Computed values

| Compound | Space group | Case | Theory | Remark | Result |
|---|---|---|---|---|---|
| am-In2O3 | - | O atom (bonded to 4 In; 4.00 Å from the defect) at interstitial H (charge -1; as a hydroxyl; nearest metals In at 2.5 Å, In at 2.7 Å, In at 2.9 Å, In at 2.9 Å and In at 3.1 Å) | HSE06 on r2SCAN geometries | such values missed their lab check; a learned potential made the glass; the structure isn't a minimum in HSE06; it may ionize in a larger cell; metals trap two of the electrons, and in HSE06 such forms are almost never as stable as charge +1 | quadrupole coupling C_Q of ¹⁷O 2.41 MHz |
| GaAs (gallium arsenide) | - | O at the As position complexed with a vacant Ga site (O_As–Va_Ga), M_tot = 1 μ_B at q = -1, M_tot = 0 μ_B at q = -2 | HSE06 | - | mass-weighted displacement ΔQ between the charge states (-1/-2) 3.23 amu^½ Å; largest displacement of an atom between the charge states (-1/-2) 0.21 Å |
| ZrSiO4 in non-crystalline form | - | reaction Si-O + NH3 → Si-NH2 + H-O of one molecule with one Si-O bond, at one 1.67 Å bond between the attacked Si (bonded to 4 O) and the leaving O (bonded to 1 Si and 2 Zr, at 98° and 105° to the bond), selected for its low transition state | rev-vdW-DF2 on r2SCAN+rVV10 geometries | barely checked against measurements; a learned potential made the glass; other bonds change too; probably about 0.2 eV too low, to judge by coupled cluster on molecules; the search is unsure in glasses with a metal; a higher saddle may lie on the way | transition-state energy (relative to the free gas and the empty glass) 0.20 eV |
| surface reaction HfHNF_ads → HfHF_ads + N_ads on HfN(100) terminated by both Hf and N atoms | - | - | rev-vdW-DF2 | - | Hf-N distance in the transition state (breaking bond) 2.86 Å; magnitude of the transition state's imaginary frequency (rigid slab) 67 cm-1; net Bader charge on the adsorbate in the transition state -1.42 e; zero-point correction to the forward barrier -0.03 eV |
| tetragonal SrTiO3(001) with TiO2 termination, initially bare, after exchange of 5.0 O/nm², each for 2 Br | - | surface unit cell of 1.21 nm² | r2SCAN+rVV10 | a rebuilt layer, which a real surface needn't reach | mean Bader charge (added Br bonded to 2 Sr and 1 Ti) -0.68 e; mean Br-Ti bond length (added Br bonded to 2 Sr and 1 Ti) 2.631 Å; mean Br-Sr bond length (added Br bonded to 2 Sr and 1 Ti) 3.031 Å |
| amorphous ternary oxide containing indium and zinc in a mole ratio of 1 to 3 | - | O atom (of a hydroxyl; neighbours Zn at 2.06 Å (which has 4 O), In at 2.16 Å (5 O), In at 2.30 Å (6 O); H at 1.019 Å; 1.02 Å from the defect) at interstitial H (charge +1; as a hydroxyl; nearest metals Zn at 2.3 Å, Zn at 2.4 Å, In at 2.6 Å, In at 2.8 Å and In at 2.9 Å) | r2SCAN with half a core hole | such values missed their lab check; a learned potential made the glass | shift of the onset of the O K-edge absorption (relative to the same atom without the defect) 1.79 eV; shift of the centroid of the O K-edge absorption (relative to the same atom without the defect) 1.66 eV |
| C dangling bond back-bonded to three Si atoms near the interface of SiO2 on the polar (0001) and (000-1) faces of 4H-SiC | - | 0.8 Å into the 4H-SiC from interface 2, the C face, (000-1), of 4H-SiC against SiO2, total charge +1, reaction: C-H → bare C + H in a nearby bond | r2SCAN | one path at one site in one model; the same calculation in HSE06 missed its lab check | energy of the transition state relative to the neutral passivated site alone and a hole at the valence edge of 4H-SiC 3.34 eV |
| H_i near the a-La2O3/a-SiO2 interface | - | within amorphous SiO2, 3.5 Å off interface 2, attached to 1 O in charge state q = +1, to 1 Si in charge state q = -1, electron chemical potential at the VBM of a-La2O3, H2 molecules as reference | HSE06 | one site in one model; not converged with the cell's size; its depth differs with its charge; not checked against measurements | formation energy (charge +1) -2.96 eV; formation energy (charge -1) 3.32 eV |
| Ge on Ti's site in amorphous Ti42Si8N50 | - | mean over sites | PBEsol on r2SCAN geometries | not checked against measurements; a learned potential made the glass | substitution energy (against bulk Ge and bulk Ti) 3.74 eV |
| O3 on Pt(111) with one fcc-hollow O per four surface Pt atoms in a (2×2) arrangement | - | undissociated, 0.94 molecules/nm² | r2SCAN+rVV10 | at best metastable, as a reacted form is lower in r2SCAN+rVV10; a bond of the surface opens | deformation energy of the surface 0.42 eV; deformation energy of the adsorbate 0.74 eV; interaction energy of the deformed adsorbate and surface -2.85 eV; nonlocal dispersion term of the adsorption energy -0.31 eV; zero-point energy change on adsorption 0.03 eV; highest harmonic wavenumber of the adsorbate 862 cm-1 |
| reconstructed clean m-HfO2(001) surface, subsequently with O exchanged for 2 Cl (2.8 per nm²) | - | recoil ejection of HfCl2 from the surface, outward kick normal to the surface on all of HfCl2 including shared ligands, 3 Hf-O and 2 Cl-Hf bonds to the surface, Hf 2.27 Å below the highest atom, A = 1.06 nm², T = 0 K | r2SCAN molecular dynamics | not checked against measurements; may be off, as the trajectory didn't conserve energy well; a weaker kick sends it skimming sideways, and might free it in the end; the threshold for a recoil of one of its atoms alone could be quite different | threshold recoil energy (at which the Hf leaves as HfCl2O) 11.2 eV |
| rutile titanium dioxide | P42/mnm, tetragonal | Tc at the Ti position (Tc_Ti), charge +2, spin 1/2, about C2 symmetry, nucleus: Tc with 6 O at 1.74 to 2.12 Å, part of the defect and with the most spin | HSE06 | transition-metal guests' couplings missed their lab check; the orbital term is left out, and may be large | axial ⁹⁹Tc hyperfine coupling b (A∥ = a + 2b) -141 MHz |
| GaN (gallium nitride) | - | Mn at the Ga position complexed with Sn at the Ga position (Mn_Ga–Sn_Ga), charge +1, spin 2, about C1 symmetry, nucleus: Ga with 4 N at 1.94 to 1.95 Å, 3.12 Å from the atom with the most spin, mean of 2 alike | DD-PBE0 on HSE06 geometries | the isotropic part lacks core polarization | isotropic ⁶⁹Ga hyperfine coupling a 14.7 MHz; axial ⁶⁹Ga hyperfine coupling b (A∥ = a + 2b) 0.99 MHz |
| reaction Rh(Me-amd)(CO)2* → Rh(CH3NC(CH3)NCH2)(CO)2* + H* on Rh(111) precovered with 1.9 Me-amd per nm² | - | 1.57 nm² cell, Me-amd: N,N'-dimethylacetamidinate | rev-vdW-DF2 | this method missed its lab check on clean surfaces' barriers | activation barrier from the adsorbed reactant 0.81 eV; energy of the transition state relative to the gas-phase reactant -2.55 eV |
| HfZrO4 (HZO) | Pc, monoclinic | Mg at the Hf position complexed with Si at the Hf position (Mg_Hf–Si_Hf), polar orthorhombic polymorph, (001) planes occupied alternately by hafnium and zirconium, defect with net charge -1, electron spin 1/2 and symmetry close to C1 | r2SCAN on HSE06 geometries | this charge is never the stable one | net spin on all the Hf atoms -0.02 electrons; net spin on all the Mg atoms 0.00 electrons; net spin on all the O atoms 1.03 electrons; net spin on all the Si atoms 0.00 electrons; net spin on all the Zr atoms -0.01 electrons |
| HfSiO4 | I41/amd | vacancy of Si, charge +2, spin 2, about Cs symmetry, nucleus: O with 1 O at 1.32 Å and 1 Hf at 2.27 Å, 6.44 Å from the atom with the most spin | PBEsol on HSE06 geometries | a lower, rearranged state exists; the state is in doubt; the sign means little, as η is near 1 | quadrupole coupling eQVzz/h of ¹⁷O 12.7 MHz |
| cubic ZnS (F-43m) with Cl on 6.25% of the S sites (1.6×10²¹ cm⁻³) | - | periodic array of neutral dopants, at the undoped r2SCAN lattice, no spin-orbit coupling | r2SCAN | not checked against measurements; the sampled k-points may miss some valleys | Fermi level above the conduction band edge 1.134 eV |
| an adlayer of cod on Al/Cu-terminated η2-CuAl(001) (axes b < c < a) | - | 1.23 nm² cell, cod: 1,5-cyclooctadiene | RPBE//rev-vdW-DF2 | not checked against measurements; the surface itself rearranges | mean adsorption energy per adsorbate (negative if bound) (3.2 per nm²) 0.54 eV |
| TaSi2 (tantalum disilicide) | P6222, hexagonal | Cr at the Ta position (Cr_Ta), element-rich limits at μi = μi(pure element) or where a vacancy formation energy reaches zero, other compounds neglected | RPBE on r2SCAN geometries | not checked against measurements | solution energy (Ta-rich, Cr from bulk Cr) 1.03 eV; solution energy (Si-rich, Cr from bulk Cr) -0.30 eV |
| bromine-doped ZnTe (F-43m) with a dopant concentration of 2.8×10²⁰ atoms/cm³ (1.56% of the tellurium replaced) | - | ordered doping with neutral centers, lattice parameters constrained to undoped r2SCAN+rVV10 values, excluding spin-orbit coupling | r2SCAN | not checked against measurements | shift of the valence band edge on doping (aligned at the host's cores) -0.030 eV; spectral weight kept by the valence band edge 97 %; share of the valence band edge on Br 0.2 %; shift of the conduction band edge on doping (aligned at the host's cores) -0.139 eV; spectral weight kept by the conduction band edge 76 %; share of the conduction band edge on Br 2.5 % |
| a-InGaZnO4 with OH coverage of 6.9 nm⁻² | - | intact adsorbed SiH2(NEt2)2, adsorption density 0.43 nm⁻² | r2SCAN on r2SCAN+rVV10 geometries | one small patch, and a learned potential made the glass; the surface is metastable, as it has a lower form; at best metastable, as a reacted form is lower; a bond of the surface opens | shift of the vacuum level by the adsorbate (relative to the adsorbate-free surface) -0.08 eV |
| [WF4(H2O)2] dissolved in water | - | triplet state, octahedral geometry | ωB97M-V/SMD//B3LYP-D4 with no outer waters | - | Wiberg bond order from W to F 0.62; Wiberg bond order from W to water 0.38 |
| amorphous Ga-Zn oxide (Ga:Zn = 2:1) | - | Ga atom (bonded to 5 O; 3.52 Å from the defect) at an O vacancy holding one H (charge +1; as H on metal; the missing O was bonded to 2 Ga and 1 Zn; nearest metals Ga at 1.7 Å, Zn at 1.8 Å, Ga at 3.0 Å, Zn at 3.3 Å and Ga at 3.5 Å) | HSE06 on r2SCAN geometries | such values missed their lab check; a learned potential made the glass | quadrupole coupling C_Q of ⁷¹Ga 16.1 MHz |
| the aqueous cleavage of the Si-O bond of SiF3-OSiH3 (a cluster model of SiO2) by acid hydrolysis with H3O⁺ | - | no further explicit waters, etchant at 1 mol/L, associative path | PBE0-D3(BJ)/SMD//B3LYP-D4 | this method missed its lab check; with so few waters the barrier may be far off | Gibbs energy barrier at 25 °C (largest rise from the reactants or any minimum reached first) 110.7 kJ/mol; log10 of the Eyring rate per bond in s⁻¹ (25 °C, 1 mol/L of etchant) -6.6 |
| vacant N site near the boundary between Al2O3 and GaN(0001) | - | depth 6.2 Å in the GaN, N-polar (000-1) face against Al2O3, interface 2 | TASK | one site in one model; one charge is only metastable; the same calculation in HSE06 missed its lab check | transition level above valence band of GaN (+3/+2) -0.08 eV; transition level above valence band of GaN (+3/+1) -0.16 eV; transition level above valence band of GaN (+2/+1) -0.24 eV |
| Ga2O3 in non-crystalline form | - | one N2 molecule, guest in the most stable position of one cell, its centre 0.77 Å from the nearest atom of the empty glass, nearest guest–host pair N–O at 2.48 Å | PBE0-D3(BJ) on r2SCAN+rVV10 geometries | not checked against measurements; a learned potential made the glass; bonds of the glass change | solution energy (from the free gas, negative if bound) 1.01 eV |
| atomic bromine adsorbed on ZrAl3(110) (D0_23 structure, Al termination) | - | 1.47 nm² surface supercell | r2SCAN+rVV10//rev-vdW-DF2 | not checked against measurements | mean formation energy per adsorbate (0.7 per nm², against Br2(g)) -2.54 eV; mean formation energy per adsorbate (2.7 per nm², against Br2(g)) -2.44 eV; mean formation energy per adsorbate (4.1 per nm², against Br2(g)) -2.33 eV; mean formation energy per adsorbate (5.4 per nm², against Br2(g)) -2.23 eV; mean formation energy per adsorbate (6.8 per nm², against Br2(g)) -2.16 eV; mean formation energy per adsorbate (8.2 per nm², against Br2(g)) -2.04 eV |
| wurtzite AlN | P63mc | W on Al's site, charge -1, spin 2, about Cs symmetry, nucleus: Al with 4 N at 1.85 to 1.91 Å, 3.07 Å from the atom with the most spin | DD-PBE0 on HSE06 geometries | sensitive to the k-mesh; the sign means little, as η is near 1 | quadrupole coupling eQVzz/h of ²⁷Al -2.08 MHz |
| a Si vacancy with added 2 H near the interface of HfO2 on Si(001) | - | 3.1 Å into the Si from interface 1, the upper (001) face of Si against HfO2 | HSE06 | one site in one model; the passivant doesn't stay bonded at the defect; its depth differs with its charge; this method missed its lab check | isotropic Si-29 hyperfine coupling of the atom with the most spin (charge state +3) -641.5 MHz |
| amorphous HfOF2 (a-HfOF2) | - | reaction Hf* + 4 F* + 4 Ga(NMe2)3(g) → Hf vacancy + Hf(NMe2)4(g) + 4 GaF(NMe2)2(g) at a top Hf atom (originally bonded to 6 F), surface unit cell of 1.39 nm² | ωB97M-V//r2SCAN+rVV10 | r2SCAN+rVV10 missed its lab check on which materials etch; one site of one small amorphous model | overall reaction energy per atom removed 4.99 eV |
| α-molybdenum trioxide | - | Br at the O position (Br_O), substitutional on Wyckoff letter c (multiplicity 4), molybdenum coordination number 1, mean neighbour distance 1.67 Å | HSE06 | a lower state may be missing; a further charge may be stable; this method missed its lab check | highest stable charge 1 e; lowest stable charge 0.00 e |
| amorphous ternary oxide containing indium and zinc in a mole ratio of 2 to 1 | - | In atom (bonded to 5 O; 2.43 Å from the defect) at an O vacancy (charge +2; the missing O was bonded to 4 In and 1 Zn; nearest metals Zn at 2.3 Å, In at 2.4 Å, In at 2.4 Å, In at 2.5 Å and In at 2.8 Å) | HSE06 on r2SCAN geometries | such values missed their lab check, which had only other elements; a learned potential made the glass; includes a lasting rearrangement of the glass; the sign means little, as η is near 1 | quadrupole coupling C_Q of ¹¹⁵In -309 MHz |